AlN (space group F-43m), in shear on (111) along [1-10], other stresses relaxed | r²SCAN | interatomic distance of the most elongated Al-N neighbor pair at 17.5% applied shear strain 1.904 angstrom | interatomic distance of the most elongated Al-N neighbor pair at 21% applied shear strain 1.909 angstrom | interatomic distance of the most elongated Al-N neighbor pair at 24.5% applied shear strain 1.914 angstrom | interatomic distance of the most elongated Al-N neighbor pair at 28% applied shear strain 1.919 angstrom | interatomic distance of the most elongated Al-N neighbor pair at 30.2% applied shear strain 1.922 angstrom | interatomic distance of the most elongated Al-N neighbor pair at 31.5% applied shear strain 1.923 angstrom